According to rev-vdW-DF2, bilayer MoS2 (0° twist, sliding from AbA BcB to AbA CaC) (biaxial strain of +4%, stacking sequence read from the bottom up, capital letters denote anions) (remark: the same calculation in r2SCAN+rVV10 missed its lab check; sensitive to the choice of valence shells) has a width of a shear stacking boundary according to the Frenkel-Kontorova model of 3.30 nm.
According to rev-vdW-DF2, an α-In2Se3 bilayer whose upper layer (4-fold side down) shifts laterally from BcCaB to CaAbC over an AcBbA lower layer (4-fold side up) (biaxial strain of +2%, stacking sequence read from the bottom up, capital letters denote anions) (remark: the same calculation in r2SCAN+rVV10 missed its lab check; a layer's own planes slip at some shifts, so it may keep its form only by symmetry; sensitive to the choice of valence shells) has a width of a shear stacking boundary according to the Frenkel-Kontorova model of 3.16 nm.
According to rev-vdW-DF2, a stack of two antiparallel ZrSe2 monolayers slipping from the AbC AcB to the AbC BaC stacking sequence (under 8 GPa of vertical compressive stress, atomic planes lettered upward, capitals mark anions) (remark: the same calculation in r2SCAN+rVV10 missed its lab check; sensitive to the choice of valence shells) has a width of a shear stacking boundary according to the Frenkel-Kontorova model of 2.03 nm.
According to optB86b-vdW, bilayer WS2 (0° twist, sliding from AbA BcB to AbA CaC) (biaxial strain of -1%, stacking sequence read from the bottom up, capital letters denote anions) (remark: the same calculation in r2SCAN+rVV10 missed its lab check; sensitive to the choice of valence shells) has a width of a shear stacking boundary according to the Frenkel-Kontorova model of 4.50 nm.
According to DFT-LDA, bilayer MoSe2 (0° twist, sliding from AbA BcB to AbA CaC) (stacking sequence read from the bottom up, capital letters denote anions) (remark: the same calculation in r2SCAN+rVV10 missed its lab check) has a width of a shear stacking boundary according to the Frenkel-Kontorova model of 3.47 nm.
At the optB86b-vdW level, a parallel InSe bilayer along the AbbA BccB → AbbA CaaC sliding path (biaxial strain of +1%, stacking sequence read from the bottom up, capital letters denote anions) (remark: the same calculation in r2SCAN+rVV10 missed its lab check; sensitive to the choice of valence shells) shows a width of a shear stacking boundary according to the Frenkel-Kontorova model of 3.25 nm.
At the rev-vdW-DF2 level, an antiparallel bilayer of HfS2 sliding from AbC AcB to AbC BaC stacking (at +2% biaxial strain, sites lettered from the bottom, anions in capitals) (remark: the same calculation in r2SCAN+rVV10 missed its lab check; sensitive to the choice of valence shells) shows a width of a shear stacking boundary according to the Frenkel-Kontorova model of 4.68 nm.
According to rev-vdW-DF2, a stack of two antiparallel SnS2 monolayers slipping from the AbC AcB to the AbC BaC stacking sequence (biaxial strain of +4%, stacking sequence read from the bottom up, capital letters denote anions) (remark: the same calculation in r2SCAN+rVV10 missed its lab check; sensitive to the choice of valence shells) has a width of a shear stacking boundary according to the Frenkel-Kontorova model of 2.73 nm.
According to DFT-LDA, a stack of two antiparallel HfSe2 monolayers slipping from the AbC AcB to the AbC BaC stacking sequence (biaxial strain of +2%, stacking sequence read from the bottom up, capital letters denote anions) (remark: the same calculation in r2SCAN+rVV10 missed its lab check) has a width of a shear stacking boundary according to the Frenkel-Kontorova model of 4.49 nm.
According to r²SCAN+rVV10, a parallel H-MoTe2 homobilayer along the lateral displacement pathway from AbA BcB to AbA CaC (under 4 GPa of vertical compressive stress, atomic planes lettered upward, capitals mark anions) (remark: this method missed its lab check) has a width of a shear stacking boundary according to the Frenkel-Kontorova model of 2.17 nm.
At the rev-vdW-DF2 level, a parallel GaSe bilayer along the AbbA BccB → AbbA CaaC sliding path (stacking sequence read from the bottom up, capital letters denote anions) (remark: the same calculation in r2SCAN+rVV10 missed its lab check; sensitive to the choice of valence shells) shows a width of a shear stacking boundary according to the Frenkel-Kontorova model of 4.24 nm.
At the rev-vdW-DF2 level, bilayer WSe2 (0° twist, sliding from AbA BcB to AbA CaC) (biaxial strain of +4%, stacking sequence read from the bottom up, capital letters denote anions) (remark: the same calculation in r2SCAN+rVV10 missed its lab check; sensitive to the choice of valence shells) shows a width of a shear stacking boundary according to the Frenkel-Kontorova model of 3.47 nm.
According to DFT-LDA, a bilayer of α-In2Se3-type Ga2S3 (fourfold side up) on α-In2Se3-type Ga2S3 (fourfold side down) sliding from AbBcA BaCcB to AbBcA CbAaC stacking (stacking sequence read from the bottom up, capital letters denote anions) (remark: the same calculation in r2SCAN+rVV10 missed its lab check) has a width of a shear stacking boundary according to the Frenkel-Kontorova model of 4.06 nm.